{"formula": "interstitial H in amorphous In-Ga-Zn oxide (In:Ga:Zn = 1:3:2)", "case": "168-atom sample no. 2, Fermi level at the conduction band minimum, against ½H2", "xc": "DD-PBE0", "remark": "a learned potential made the glass; not checked against measurements; includes a lasting rearrangement of the glass", "formation energy at the most stable site (charge -1, as a hydroxyl beside two trapped electrons) [eV]": -0.24}
{"formula": "interstitial H in amorphous In2O3 (in cells of 150 atoms)", "case": "150-atom supercell, sample 2, E_F at the CBM, referenced to ½H2", "xc": "HSE06 (relaxed in HSE06)", "remark": "a learned potential made the glass; not checked against measurements", "formation energy at the most stable site (charge +1) [eV]": -1.81, "formation energy at the most stable site (charge -1, counting only the hydride at -1) [eV]": 1.12, "formation energy at the most stable site (charge -1, as a hydroxyl beside two trapped electrons) [eV]": 0.88}